We ran r2SCAN on Au₅Cu intermetallic (space group P6̄2m) and found that its DOS near E_F (about ±0.4 eV) is 0.311 states/eV per atom.
When Y₂TiPt₃Al₄ intermetallic (space group P4̄m2) is calculated with HSE06, the DOS near E_F (about ±0.4 eV) is 0.547 states/eV per atom.